With rev-vdW-DF2, we obtain for Cu(111) with adsorbed OCHNCH(O)CO (remark: some starts fell apart, so it may be short-lived) a nearest surface Cu distance from adsorbate C of 2.04 Å, a nearest surface Cu distance from adsorbate O of 1.99 Å, a nearest surface Cu distance from adsorbate N of 1.93 Å, a longest intra-adsorbate O-C bond length of 1.37 Å, a C–C bond length in the adsorbate of 1.64 Å and a C–H bond distance in the adsorbate of 1.11 Å.